Calculated properties

When ordered Sr0.2Ca0.8S [C2/m] is calculated with r2SCAN, the V/N is 24.0 Å3/atom. When Ca2Au3Al4Ge [P-4m2] is calculated with r2SCAN, the V/N is 20.1 Å3/atom. When MgAg6Zn12 [R-3m] is calculated with r2SCAN, the V/N is 15.6 Å3/atom. When CsDyS2 [P63/mmc] is calculated with r²SCAN+rVV10, the V/N is 28.4 Å3/atom. We ran r2SCAN on HfFe3P2 [C2/m] and found that its V/N is 12.5 Å3/atom. When Nb2MoSe6 [C2/m] is calculated with r²SCAN+rVV10, the V/N is 22.0 Å3/atom. When HfGaSi [Cmcm] is calculated with r2SCAN, the V/N is 16.9 Å3/atom. We ran r²SCAN+U on Ca2MnO3(PO4) [Cm] and found that its V/N is 13.6 Å3/atom. We ran r2SCAN on Pd8InSn2 [C2/m] and found that its V/N is 16.4 Å3/atom. We ran r2SCAN on Ag3Zn [P6_3/mmc] and found that its V/N is 16.4 Å3/atom. When TlBe2CrF8 [R-3] is calculated with r²SCAN+U, the V/N is 13.4 Å3/atom. When Mg5ZrAg4 [P4/mmm] is calculated with r2SCAN, the V/N is 19.0 Å3/atom. We ran r2SCAN on V5W4Al [P4/mmm] and found that its V/N is 14.4 Å3/atom. We ran r2SCAN on Sr4YMg5 [P4/mmm] and found that its V/N is 34.8 Å3/atom. When NaPbPdO4 [C2/c] is calculated with r2SCAN, the V/N is 14.1 Å3/atom. We ran r²SCAN+rVV10 on SrCeP2 [R-3m] and found that its V/N is 26.5 Å3/atom. When Li2Al2Te3Se [C2] is calculated with r²SCAN+rVV10, the V/N is 27.8 Å3/atom. We ran r²SCAN+rVV10 on AgIn2Bi [R3m] and found that its V/N is 26.5 Å3/atom. When BaZn2Al6 [P4/mmm] is calculated with r2SCAN, the V/N is 19.9 Å3/atom. When Gd2ZnGa3 [Cm] is calculated with r2SCAN, the V/N is 20.2 Å3/atom. When Pu2ClF4 [R-3m] is calculated with r2SCAN, the V/N is 16.5 Å3/atom. When Cu2MnSbO4 [P-3m1] is calculated with r²SCAN+U, the V/N is 13.8 Å3/atom. We ran r²SCAN+rVV10 on KY2AgSe4 [Cmcm] and found that its V/N is 26.3 Å3/atom. We ran r2SCAN on Ti5Ir6Cu [Immm] and found that its V/N is 14.6 Å3/atom.